[PBE0-D3(BJ)//ωB97X-D3(BJ)] gaseous Si(OH)2(OMe), name: dihydroxo(methoxo)silicon (remark: not checked against measurements): vertical ionisation energy (VIE) = 8.04 eV, adiabatic ionization energy = 6.57 eV, vertical EA = 0.50 eV, adiabatic electron affinity EA_ad = 1.24 eV, vertical photodetachment energy of the anion = 2.06 eV
[r2SCAN meta-GGA] amorphous indium gallium zinc oxide with an atomic ratio of In:Ga:Zn = 1:1:2, O atom (of a hydroxyl; neighbours Ga at 1.85 Å (which has 4 O), In at 2.16 Å (5 O); H at 0.990 Å; 0.99 Å from the defect) at interstitial H (charge +1; as a hydroxyl; nearest metals Ga at 2.4 Å, Ga at 2.6 Å, In at 2.8 Å, Zn at 3.1 Å and In at 3.3 Å) (remark: such values missed their lab check; a learned potential made the glass): ¹⁷O NMR quadrupolar coupling parameter C_Q = 7.65 MHz, quadrupolar asymmetry parameter η_Q = 0.56
[ωB97M-V//r2SCAN+rVV10] amorphous HfO2 with 6.7 OH per nm², H2O adsorbed on a full inhibitor layer of bis(dimethylamino)dimethylsilane (bound by SiMe2(NMe2)2 + H* → SiC4H12N* + C2H7N; 1.7 per nm²), 1.19 nm² cell (remark: r2SCAN+rVV10 missed its lab check on layers' densities and losses; one patch of a glass that a learned potential made): molecular ΔE_ads (negative for binding) = -0.58 eV
[RPBE//r2SCAN+rVV10] 4H-SiC(0001), with one H on each top Si atom, etch step (*C)3SiH + I(g) → (*C)3Si• + HI(g) (I• taking H), 0.98 nm² cell (remark: r2SCAN+rVV10 missed its lab check on barriers; no saddle was found; on the hexagonally stacked one of this polytype's two terraces; semilocal DFT tends to lower or remove radicals' barriers): reaction barrier measured from the adsorbed initial state = 0.49 eV
[r2SCAN-D4//ωB97X-D3(BJ)] gas-phase dissociative ionization e⁻ + MeCpH → MeCp⁺ + H + 2 e⁻, parent molecule: 1-methylcyclopentadiene (remark: a ground state's spin is unsure): 0 K thermochemical threshold energy = 11.04 eV
[DFT-LDA] zinc- and tungsten-codoped wurtzite AlN, with 12.5% and 4.17% of cation sites occupied, respectively, fully relaxed Al40Zn6W2N48 supercell, one special quasi-random structure (remark: the same calculation in r2SCAN+rVV10 missed its lab check): electromechanical coupling coefficient k_t² = 8.7 %
[PBE0-D3(BJ)//ωB97X-D3(BJ)] SiS(g) + e⁻ → Si(g) + S⁻(g) (remark: not checked against measurements): 0 K thermochemical threshold energy = 4.09 eV
[ωB97M-V//ωB97X-D3(BJ)] gas-phase dissociation Si(allyl)F3⁻ → Si(allyl)F2 + F⁻ (remark: not checked against measurements; the ion is at best metastable): dissociation energy (T = 0 K) = 2.67 eV
[PBEsol on r2SCAN+rVV10 geometries] superlattice of alternating rutile TiO2 and SiO2 layers in the (100) orientation, 2 and 2 cation planes in turn, stress-free, space group Pmn21, the ideal rutile cell's axes (remark: not checked against measurements): average Born effective charge of O along the a axis = -2.35 e, mean Born charge of oxygen in the b direction = -2.31 e, mean oxygen Born dynamical charge along c = -2.95 e
[r2SCAN meta-GGA] InGaZnO4 in a low-density amorphous state at 5.53 g/cm³, O atom (bonded to 1 In, 1 Ga and 1 Zn; 2.90 Å from the defect) at interstitial H (charge -1; as H on metal; nearest metals In at 1.8 Å, In at 2.0 Å, In at 3.3 Å, Zn at 3.4 Å and Ga at 3.4 Å) (remark: not checked against measurements; a learned potential made the glass; usually not the lowest form at this charge; without the cell's charged background, about 0.2 eV higher per unit of positive charge; with the core hole its sign may differ): initial-state O 1s binding energy relative to the average for oxygen in the defect-free film = -0.01 eV, initial-state contribution to the O 1s binding energy shift, referenced to the same atom with no defect present = 0.02 eV
[r2SCAN+rVV10] cluster of 4 Ir atoms on freestanding single-layer MoS2 with one S vacancy per 16 top-layer S sites, lowest total energy among the structures sampled, no cluster-surface reaction (remark: this method missed its lab check; each separated part has a vacancy of its own): energy gain per atom on clustering of isolated adatoms (positive if clustering is favorable) = 0.02 eV, adatom detachment energy (one atom, final state an isolated adatom) = 0.44 eV, energy to split into supported clusters of 2 and 2 atoms = 1.73 eV
[LAK on r2SCAN geometries] amorphous indium gallium zinc oxide with an atomic ratio of In:Ga:Zn = 1:3:2, Ga atom (bonded to 4 O at 1.83 to 1.88 Å) (the higher in coupling of 2 such), quenched, defect-free, sample ID 1 (remark: such values missed their lab check; a learned potential made the glass): C_Q (e²qQ/h) of ⁷¹Ga = -14.8 MHz
[rev-vdW-DF2 on r2SCAN+rVV10 geometries] amorphous-phase SiO2, reaction Si-O + CH3OH → Si-OCH3 + H-O of one molecule with one Si-O bond, lowest value found among bonds of this type (remark: barely checked against measurements; a learned potential made the glass; probably about 0.2 eV too low, to judge by coupled cluster on molecules): saddle-point energy (isolated molecule + pristine glass taken as zero) = 0.26 eV
[PBE0-D3(BJ)//ωB97X-D3(BJ)] gas-phase dissociative electron attachment e⁻ + Mo(NtBu)2(OH)2 → Mo(NtBu)2(OH)⁻ + OH (remark: not checked against measurements): 0 K thermochemical threshold energy = 3.11 eV
[rev-vdW-DF2] the reaction SiHI* → SiI* + H* on Si-terminated NbSi2(10-12) (remark: not checked against measurements; a pose with a barely broken bond is lower): reaction energy at infinite separation of the adsorbed species = -0.45 eV
[r2SCAN ΔSCF on r2SCAN+rVV10 geometries] bare Ir(111), surface Ir atom (bonded to 9 Ir, and to N of the adsorbate; 0.1 Å above the adsorbate-free surface's top heavy atom; one of 3 alike) beside intact adsorbed NO, coverage 0.98 per nm²: Ir 4f7/2 core-level binding energy relative to E_F (calibrated against one experimental peak) = 60.52 eV, Ir 4f7/2 core-level shift with respect to the substrate line = -0.29 eV, initial-state contribution to the Ir 4f7/2 core-level shift relative to the substrate peak = -0.33 eV, final-state term of ΔE_B(Ir 4f7/2) relative to the substrate peak = 0.04 eV